First-principles data

| crystal | system | theory | remark | core-level Hf 4f7/2 binding energy (from the vacuum level, calibrated to one measured line) [eV] |
|---|---|---|---|---|
| amorphous HfO₂ with 6.7 OH groups/nm² | surface Hf atom (bonded to 6 O; 3.3 Å below the surface's top heavy atom; one of 4 alike) | HSE06 ΔSCF on r²SCAN+rVV10 geometries | its lab check passed, but had no case like this; one small patch, and a learned potential made the glass; its calibration, in a metal, may not carry over; less sure for a transition metal in a compound | 20.78 |